compound  system  functional  remark  quadrupole coupling C_Q of ¹⁷O [MHz]
amorphous InGaZnO4 with a low mass density of 5.24 g cm⁻³  O atom (bonded to 2 In and 2 Ga; to 2 In and 1 Ga without the defect; 2.94 Å from the defect) at an O vacancy holding one H (charge -1; as H on metal; the missing O was bonded to 1 In, 1 Ga and 1 Zn; nearest metals Ga at 1.7 Å, Zn at 1.9 Å, Zn at 2.9 Å, In at 3.2 Å and In at 3.6 Å)  LAK on r2SCAN geometries  such values missed their lab check; a learned potential made the glass; it may ionize in a larger cell; metals trap two of the electrons, and in HSE06 such forms are almost never as stable as charge +1  2.12